Computed values

TiTaSi4 in F222
functional: DFT-PBEsol
V/N: 14.0 Å^3/atom

RaInO6I in P312, lattice fixed to that of RaAlO6I
functional: r2SCAN+D4
static ε_r: 10.7

B4AsP3 in Cm
functional: HISS
hole eff. mass (directional harmonic avg.): 0.318 mₑ
isotropic shear modulus μ (Hill approximation): 176.7 GPa
E_VRH: 396.8 GPa
ω_max(Γ) of the simulation cell: 841.3 cm⁻¹
mixing enthalpy with respect to P63mc BAs and P63mc BP: 13.65 meV atom⁻¹
polycrystalline Poisson's ratio ν (Hill average): 0.123

Hf4GaGeC2 in P-6m2
functional: DFT (LDA)
remark: doubtful: it includes the strain energy of another functional's geometry
enthalpy of formation: -0.86 eV/atom

La3Au3SbP2H3 in R3
functional: DFT-PBEsol
bulk elastic modulus: 89 GPa

InAg4Sn in C2/m, lattice fixed to that of AuAg4Sn
functional: GAM
computed E_g: 0.00 eV

Hf2TiVN2 in Pm
functional: DFT (LDA)
DOS within ~0.2 eV of E_F: 0.483 states/eV per atom

ZrIr2Zn in P4/mmm, ε_biax = +1.5% in the (110) plane, all other strains zero
functional: DFT (LDA)
DOS within ~0.2 eV of E_F: 0.228 states/eV per atom
Fermi-surface average of v_F: 5.776 10⁵ m/s
E_strained − E_unstrained: 10.35 meV atom⁻¹
average in-plane normal stress (+ tensile, − compressive): 7.885 GPa